Simulation summary

Calculations on a (001) slab of As2 Ba1 Ir1 (approximately 11 Å thick, indexed in the unit cell of the ordered structure) with HISS yield a mean density of states in a window of roughly ±0.2 eV centred on EF of 0.336 states/eV per atom.